NaOH (sodium hydroxide) (Pbcm), +1.5% biaxial strain in the (010) plane | DFT-PBEsol | maximum first-shell H–neighbour separation r_max 0.989 Å